{"formula": "CsTlCl3", "sg": "Fm-3m", "case": "-2% biaxial strain in the (001) plane", "xc": "PBEsol", "volume [Å³/atom]": 32}
{"formula": "rhombohedral AuAgPb6", "sg": "R-3m", "xc": "PBE", "volume [Å³/atom]": 29}